DFT results

compound & symmetry & system & method & result & experimental value \\
\hline
rhombohedral ZrVO$_{3}$ & No. 161 & - & r2SCAN+U with independent particles and r2SCAN+U's gap & difference in optical absorption threshold between polarizations 0.00 eV; ε$_{∞}$ (IPA) 5.79; absorption coefficient at 589 nm 0.00 per μm; theoretical maximum solar cell efficiency for a film 30 nm thick 11.7 % & - \\
Fe5O6 & P-1 & - & r2SCAN+U with independent particles and r2SCAN+U's gap & difference in optical absorption threshold between polarizations 0.31 eV; ε$_{∞}$ (IPA) 5.82; absorption coefficient at 589 nm 1.05 per μm; theoretical maximum solar cell efficiency for a film 30 nm thick 6.7 % & - \\
rhombohedral Ni$_{3}$SiO$_{6}$ & No. 146 & gap: HSE06, wavelength: 589, thickness: 500 & r2SCAN+U with independent particles and HSE06's gap & difference in optical absorption threshold between polarizations 0.00 eV; absorption coefficient at 589 nm 0.00 per μm; theoretical maximum solar cell efficiency for a film 500 nm thick 14.9 %; ε$_{∞}$ (IPA) 6.90 & - \\
hexagonal Lu$_{2}$ZnS$_{4}$ & No. 186 & gap: HSE06, wavelength: 400, thickness: 500 & r2SCAN with independent particles and HSE06's gap & difference in optical absorption threshold between polarizations 0.06 eV; absorption coefficient at 400 nm 0.57 per μm; theoretical maximum solar cell efficiency for a film 500 nm thick 9.1 %; ε$_{∞}$ (IPA) 5.72 & - \\
triclinic ZnTaNbO$_{6}$ & No. 1 & gap: HSE06, wavelength: 589, thickness: 500 & r2SCAN with independent particles and HSE06's gap & difference in optical absorption threshold between polarizations 0.15 eV; absorption coefficient at 589 nm 0.00 per μm; theoretical maximum solar cell efficiency for a film 500 nm thick 0.0 %; ε$_{∞}$ (IPA) 4.09; reciprocal dispersive power 32.5 & - \\
cubic perovskite BaTiO$_{3}$ & - & gap: HSE06, wavelength: 589, thickness: 500 & r2SCAN with independent particles and HSE06's gap & difference in optical absorption threshold between polarizations 0.00 eV; absorption coefficient at 589 nm 0.00 per μm; theoretical maximum solar cell efficiency for a film 500 nm thick 2.0 %; ε$_{∞}$ (IPA) 5.32; reciprocal dispersive power 16.1 & BaTiO3 (P4mm): electronic permittivity 5.76 (approximate, square of visible refractive index 2.4) \\
tetragonal LiTiMoO$_{4}$ & No. 91 & - & r2SCAN+U with independent particles and r2SCAN+U's gap & difference in optical absorption threshold between polarizations 0.05 eV; ε$_{∞}$ (IPA) 5.14; absorption coefficient at 589 nm 0.00 per μm; theoretical maximum solar cell efficiency for a film 30 nm thick 7.9 % & - \\
orthorhombic LiBO$_{2}$ & No. 57 & gap: HSE06, wavelength: 589, thickness: 500 & r2SCAN with independent particles and HSE06's gap & difference in optical absorption threshold between polarizations 0.40 eV; absorption coefficient at 589 nm 0.00 per μm; theoretical maximum solar cell efficiency for a film 500 nm thick 0.0 %; ε$_{∞}$ (IPA) 2.51; reciprocal dispersive power 73.1 & - \\
Ca$_{2}$CrO$_{6}$Ru & P2$_{1}$/c & - & r2SCAN+U with independent particles and r2SCAN+U's gap & difference in optical absorption threshold between polarizations 0.05 eV; ε$_{∞}$ (IPA) 8.54; absorption coefficient at 589 nm 9.01 per μm; theoretical maximum solar cell efficiency for a film 30 nm thick 13.3 % & - \\
Rb2KTe3 & Pbam & - & r2SCAN+rVV10 with independent particles and HSE06's gap & difference in optical absorption threshold between polarizations 1.40 eV; ε$_{∞}$ (IPA) 5.57; theoretical maximum solar cell efficiency for a film 500 nm thick 19.0 %; absorption coefficient at 589 nm 8.13 per μm & - \\
monoclinic Sc$_{3}$MoN$_{4}$ & No. 13 & gap: HSE06, wavelength: 589, thickness: 500 & r2SCAN with independent particles and HSE06's gap & difference in optical absorption threshold between polarizations 0.12 eV; absorption coefficient at 589 nm 61.77 per μm; theoretical maximum solar cell efficiency for a film 500 nm thick 20.3 %; ε$_{∞}$ (IPA) 15.35 & - \\
orthorhombic Ge$_{11}$S$_{14}$ & No. 38 & - & r2SCAN+D4 with independent particles and HSE06's gap & difference in optical absorption threshold between polarizations 1.00 eV; theoretical maximum solar cell efficiency for a film 500 nm thick 24.5 %; ε$_{∞}$ (IPA) 6.46; absorption coefficient at 589 nm 10.80 per μm & - \\
rhombohedral FeCrO$_{3}$ & No. 161 & - & r2SCAN+U with independent particles and r2SCAN+U's gap & difference in optical absorption threshold between polarizations 0.08 eV; ε$_{∞}$ (IPA) 6.13; absorption coefficient at 589 nm 0.00 per μm; theoretical maximum solar cell efficiency for a film 30 nm thick 7.3 % & - \\
ZnGa4Se5 & P3m1 & - & r2SCAN with independent particles and HSE06's gap & difference in optical absorption threshold between polarizations 0.95 eV; ε$_{∞}$ (IPA) 7.95; theoretical maximum solar cell efficiency for a film 500 nm thick 26.3 %; absorption coefficient at 589 nm 2.56 per μm & - \\
orthorhombic PtSnSe & No. 29 & gap: HSE06, wavelength: 589, thickness: 500 & r2SCAN+rVV10 with independent particles and HSE06's gap & difference in optical absorption threshold between polarizations 0.24 eV; absorption coefficient at 589 nm 30.95 per μm; theoretical maximum solar cell efficiency for a film 500 nm thick 15.4 %; ε$_{∞}$ (IPA) 18.81 & - \\
orthorhombic Zn$_{2}$TaN$_{3}$ & No. 44 & gap: HSE06, wavelength: 589, thickness: 500 & r2SCAN with independent particles and HSE06's gap & difference in optical absorption threshold between polarizations 1.17 eV; absorption coefficient at 589 nm 0.00 per μm; theoretical maximum solar cell efficiency for a film 500 nm thick 1.6 %; ε$_{∞}$ (IPA) 6.11; reciprocal dispersive power 19.2 & - \\
RhVO4 & I41md & - & r2SCAN+U with independent particles and r2SCAN+U's gap & difference in optical absorption threshold between polarizations 0.12 eV; ε$_{∞}$ (IPA) 16.76; absorption coefficient at 589 nm 33.66 per μm; theoretical maximum solar cell efficiency for a film 50 nm thick 6.2 % & - \\
tetragonal ThSiO$_{4}$ & No. 88 & gap: HSE06, wavelength: 589, thickness: 500 & r2SCAN with independent particles and HSE06's gap & difference in optical absorption threshold between polarizations 0.03 eV; absorption coefficient at 589 nm 0.00 per μm; theoretical maximum solar cell efficiency for a film 500 nm thick 0.0 %; ε$_{∞}$ (IPA) 3.53; reciprocal dispersive power 60.6 & - \\
Mg3P16Te3 & Pmn21 & - & r2SCAN+rVV10 with independent particles and HSE06's gap & difference in optical absorption threshold between polarizations 1.34 eV; ε$_{∞}$ (IPA) 8.44; theoretical maximum solar cell efficiency for a film 500 nm thick 30.7 %; absorption coefficient at 589 nm 2.61 per μm & - \\
monoclinic Si$_{2}$As$_{11}$ & No. 10 & gap: HSE06, wavelength: 589, thickness: 500 & r2SCAN with independent particles and HSE06's gap & difference in optical absorption threshold between polarizations 0.75 eV; absorption coefficient at 589 nm 10.06 per μm; theoretical maximum solar cell efficiency for a film 500 nm thick 21.2 %; ε$_{∞}$ (IPA) 13.37 & - \\
monoclinic Ti$_{2}$O$_{3}$ & No. 15 & - & r2SCAN+U with independent particles and r2SCAN+U's gap & difference in optical absorption threshold between polarizations 0.14 eV; ε$_{∞}$ (IPA) 6.86; absorption coefficient at 589 nm 17.10 per μm; theoretical maximum solar cell efficiency for a film 30 nm thick 10.6 % & Ti2O3 (R-3c): electronic permittivity 27.7 (along c, IR reflectance oscillator fit) \\
LiNbO2 & P63/mmc & gap: G0W0, wavelength: 1550, thickness: 500 & r2SCAN with independent particles and G0W0's gap & difference in optical absorption threshold between polarizations 0.51 eV; absorption coefficient at 1550 nm 0.00 per μm; theoretical maximum solar cell efficiency for a film 500 nm thick 13.6 %; ε$_{∞}$ (IPA) 7.72 & - \\
triclinic MgTaV$_{2}$O$_{6}$ & No. 1 & gap: HSE06, wavelength: 633, thickness: 200 & r2SCAN+U with independent particles and HSE06's gap & difference in optical absorption threshold between polarizations 0.26 eV; absorption coefficient at 633 nm 21.06 per μm; theoretical maximum solar cell efficiency for a film 200 nm thick 23.7 %; ε$_{∞}$ (IPA) 6.03 & - \\
orthorhombic Ge$_{19}$S$_{22}$ & No. 38 & - & r2SCAN+D4 with independent particles and HSE06's gap & difference in optical absorption threshold between polarizations 1.29 eV; theoretical maximum solar cell efficiency for a film 500 nm thick 29.0 %; ε$_{∞}$ (IPA) 7.13; absorption coefficient at 589 nm 10.76 per μm & - \\